DFT results

[r2SCAN ΔSCF] low-density amorphous InGaZnO4 (5.53 g/cm³), In atom (with a share of the trapped electrons; neighbours O at 2.05, 2.14 and 2.18 Å; nearest metal In at 2.93 Å; 2.65 Å from the defect) at an O vacancy holding one H (charge -1; as H on metal; the missing O was bonded to 3 In and 1 Ga; nearest metals Ga at 2.0 Å, In at 2.2 Å, In at 2.3 Å, In at 2.7 Å and In at 3.0 Å) (remark: not checked against measurements; a learned potential made the glass; metals trap two of the electrons, and in HSE06 such forms are almost never as stable as charge +1; without the cell's charged background, about 0.2 eV higher per unit of positive charge): In 3d BE shift vs. mean In BE of the defect-free film = -0.22 eV